Computed values

Calculations on chalcopyrite CuGaTe2 (I-42d) with r2SCAN+rVV10 with independent particles and HSE06's gap, where absorption reaches 1 per μm yield an absorption onset (α = 1 μm⁻¹) of 1.46 eV.